Calculations on the dissociation of adsorbed O3 into adsorbed O2 and O on Ni(111) with rev-vdW-DF2 (remark: this method missed its lab check; it probably has a faster way to split; no saddle, as the path falls straight to the products; further bonds break past the saddle) yield an E_max(proposed path) − E(gas-phase reactant) of -2.95 eV.

Calculations on the Br-loss step SiH2Br2* → SiH2Br* + Br* on the ScSi(010) slab (Sc/Si-terminated, bulk cell edges c < a < b) with r2SCAN+rVV10//rev-vdW-DF2 (remark: the same calculation in rev-vdW-DF2 missed its lab check; it probably has a faster way to split; no saddle was found on the path) yield an E_max(proposed path) − E(gas-phase reactant) of -3.22 eV.

Calculations on Ir(CH2CHCH2)3* → Ir(CH2CHCH2)2(CH2CHCH)* + H* on Ir(111) already carrying 3.7 × 10¹⁴ NH/cm² (slab area 1.61 × 10⁻¹⁴ cm² per cell) with RPBE//rev-vdW-DF2 (remark: counts from the reactant's rearranged layer; the top may be too high, as its layer is in a higher form than the reactant's; the search may have missed a lower arrangement of the layer; the barrier may be far too high, as the top wasn't joined to the reactant; the barrier may be too low, as DFT didn't follow the whole path; any barrier to entering the layer is left out; no saddle, as the path falls straight to the products) yield an E_max(proposed path) − E(gas-phase reactant) of 2.35 eV.

With optB88-vdW//rev-vdW-DF2, we obtain for the reaction Co(tmeda)Cl2* → Co(tmeda)Cl* + Cl* on Si-terminated CoSi2(111) precovered with 16.1 Si per nm² (1.49 nm² cell, tmeda: tetramethylethylenediamine) (remark: the same calculation in rev-vdW-DF2 missed its lab check on clean surfaces' barriers; no saddle, as the path falls straight to the products; a reactant or product has no intact minimum) an E_max(proposed path) − E(gas-phase reactant) of -2.15 eV.

With RPBE//rev-vdW-DF2, we obtain for the elementary reaction SiCl4* → SiCl3* + Cl* on the Si-terminated (111) surface of C54-phase TiSi2 at a preadsorbed Ti coverage of 17.6 nm⁻² (slab area 1.36 × 10⁻¹⁴ cm² per cell) (remark: no saddle, as the path falls straight to the products; a reactant or product has no intact minimum; further bonds break past the saddle) an E_max(proposed path) − E(gas-phase reactant) of 0.05 eV.

With RPBE//rev-vdW-DF2, we obtain for the reaction Sc(Me-amd)3* → Sc(Me-amd)2* + Me-amd* on Al/Sc-terminated Al3Sc(111) precovered with 6.9 CH3 per nm² (2.03 nm² cell, Me-amd: N,N'-dimethylacetamidinate) (remark: the layer rearranges into a higher form than its reference, and a lower one may exist; no saddle, and the path may rise further) an E_max(proposed path) − E(gas-phase reactant) of 4.25 eV.

Calculations on the decomposition of *Ru(CH2CHCHCH2)(CO)3 to *Ru(CO)3 and *CH2CHCHCH2 on NH-modified Ru(0001) (NH coverage 7.5 nm⁻²) (slab area 1.59 × 10⁻¹⁴ cm² per cell) with r2SCAN+rVV10//rev-vdW-DF2 (remark: the same calculation in rev-vdW-DF2 missed its lab check on clean surfaces' barriers; the layer has a lower arrangement that the search missed; no saddle, and the path may rise further) yield an E_max(proposed path) − E(gas-phase reactant) of -2.10 eV.

With optB88-vdW//rev-vdW-DF2, we obtain for SiH3Cl(a) → SiH3(a) + Cl(a) on Si-terminated t-WSi2(112) predosed to a coverage of 18.5 W atoms/nm² (slab area 1.24 × 10⁻¹⁴ cm² per cell) (remark: the same calculation in rev-vdW-DF2 missed its lab check on clean surfaces' barriers; the layer is metastable; no saddle, as the path falls straight to the products; a reactant or product has no intact minimum) an E_max(proposed path) − E(gas-phase reactant) of -3.17 eV.

Calculations on the reaction AlH3(N(CH3)3)* → AlH3* + N(CH3)3* on Al/Ir-terminated IrAl(110) precovered with 15.6 Ir per nm² (slab area 1.02 × 10⁻¹⁴ cm² per cell) with optB88-vdW//rev-vdW-DF2 (remark: the same calculation in rev-vdW-DF2 missed its lab check on clean surfaces' barriers; no saddle, and the path may rise further) yield an E_max(proposed path) − E(gas-phase reactant) of -2.00 eV.

Calculations on the dissociation of adsorbed Si3H8 into adsorbed SiH3SiHSiH3 and H on Ni/Si-terminated NiSi(111) with 6.9 preadsorbed Cl atoms per nm² (slab area 1.16 × 10⁻¹⁴ cm² per cell) with rev-vdW-DF2 (remark: this method missed its lab check on clean surfaces' barriers; no saddle was found on the path) yield an E_max(proposed path) − E(gas-phase reactant) of 0.31 eV.

With rev-vdW-DF2, we obtain for the reaction RuF5* → RuF4* + F* on Ru/Si-terminated CsCl-type RuSi(110) precovered with 10.3 F per nm² (slab area 0.97 × 10⁻¹⁴ cm² per cell) (remark: this method missed its lab check on clean surfaces' barriers; the layer has a lower arrangement that the search missed; the surface itself rearranges; counts from the reactant's rearranged layer; the top may be too high, as its layer is in a higher form than the reactant's; the search may have missed a lower arrangement of the layer; may include a further rebuilding of the surface; the layer is metastable; any barrier to entering the layer is left out; no saddle was found on the path) an E_max(proposed path) − E(gas-phase reactant) of -3.70 eV.

With RPBE//rev-vdW-DF2, we obtain for the reaction AlH3(N(CH3)3)* → AlH3* + N(CH3)3* on Al-terminated θ-CuAl2(001) precovered with 6.2 I per nm² (slab area 1.46 × 10⁻¹⁴ cm² per cell) (remark: the surface itself rearranges; any barrier to entering the layer is left out; no saddle, and the path may rise further) an E_max(proposed path) − E(gas-phase reactant) of 0.86 eV.

With rev-vdW-DF2, we obtain for MoOCl4* dissociation to MoOCl3* + Cl* over Si-precovered, Si-terminated Mo3Si(110) (8.9 adatoms/nm²) (slab area 1.35 × 10⁻¹⁴ cm² per cell) (remark: this method missed its lab check on clean surfaces' barriers; no saddle, as the path falls straight to the products; the top lies below the separated reactants or products) an E_max(proposed path) − E(gas-phase reactant) of -2.06 eV.

With rev-vdW-DF2, we obtain for the reaction AlH3(N(CH3)3)* → AlH3* + N(CH3)3* on Al-terminated γ-TiAl(110) precovered with 3.7 CH3CH(CH3)O per nm² (slab area 1.37 × 10⁻¹⁴ cm² per cell) (remark: this method missed its lab check on clean surfaces' barriers; the layer rearranges into a higher form than its reference, and a lower one may exist; the search may have missed a lower arrangement of the layer; the barrier may be far too high, as the top wasn't joined to the reactant; no saddle, as the path falls straight to the products) an E_max(proposed path) − E(gas-phase reactant) of 0.16 eV.

Calculations on Si3H8* dissociation into SiH3SiH2SiH2* and H* on Si-terminated TaSi2(10-12) with 6.5 preadsorbed I atoms per nm² (slab area 1.53 × 10⁻¹⁴ cm² per cell) with RPBE//rev-vdW-DF2 (remark: the surface itself rearranges; the search may have missed a lower arrangement of the layer; the barrier may be far too high, as the top wasn't joined to the reactant; no saddle, as the path falls straight to the products; further bonds break past the saddle) yield an E_max(proposed path) − E(gas-phase reactant) of 3.21 eV.

With rev-vdW-DF2, we obtain for SiH3N(CH3)2* dissociation into SiH2N(CH3)2* and H* on Si-terminated NbSi2(10-12) with 5.2 preadsorbed I atoms per nm² (slab area 1.53 × 10⁻¹⁴ cm² per cell) (remark: this method missed its lab check on clean surfaces' barriers; the surface itself rearranges; the layer rearranges into a higher form than its reference, and a lower one may exist; any barrier to entering the layer is left out; no saddle, as the path falls straight to the products) an E_max(proposed path) − E(gas-phase reactant) of -0.53 eV.